DFT results

MoO2Cl2 adsorbed on a full inhibitor layer of butylphosphonic acid (bound by BuPO3H2 + OH* → PC4H10O3* + H2O; 3.4 per nm²), less one molecule per cell, on a-SiO2 slab with 4.1 surface OH per nm² (1.45 nm² surface unit cell) was studied in transition-state theory on ωB97M-V//r2SCAN+rVV10 (remark: not checked against measurements; one patch of a glass that a learned potential made; the slab has a lower form; with estimated vibrations), where its molecular desorption activation energy from the local Arrhenius slope at 400 °C equals 1.12 eV, its 250 °C rate constant for desorption as the intact molecule, as log10(k/s⁻¹) equals 6.5, its 400 °C rate constant for desorption as the intact molecule, as log10(k/s⁻¹) equals 8.9 and its 550 °C rate constant for desorption as the intact molecule, as log10(k/s⁻¹) equals 10.4.